Calculated properties

HLE17 run on PbIn2SnO6 (R-3, #148) finished: average electron effective mass = 0.33 m0
r2SCAN+rVV10 run on K5AgO2Se (P4/mmm, #123), uniaxial strain ∥ [001]: +1% finished: average electron effective mass = 1.12 m0
DFT (PBEsol) run on Ag3NbSe2Te2 (Fmm2, #42), using the K3NbSe2Te2 cell parameters (remark: doubtful) finished: average electron effective mass = 1.28 m0
rVV10 run on C14H10Br2 (P21/c, #14), P = 1.5 GPa (remark: doubtful) finished: average electron effective mass = 2.59 m0